Computed values

Within r²SCAN+rVV10, Ca3F4Pb (P4/mmm, tetragonal) is found to have a V/N of 17.6 Å³/atom.
Within r2SCAN, BrMoS (F-43m, cubic) is found to have a low-frequency dielectric constant of 8.2.
Lu5HfCu6Si6 (P-31m) (no spin) was studied in r2SCAN, where its density equals 8.72 g/cc, its atomisation energy per atom equals 5.06 eV atom⁻¹ and its total DOS at the Fermi energy equals 0.476 per eV per atom.
ClCsF4 (Cmmm, orthorhombic) was studied in HSE06, where its calculated min. direct gap equals 5.87 eV, its density equals 3.23 g/cc and its decomposition energy (negative if stable) equals 22 meV per atom.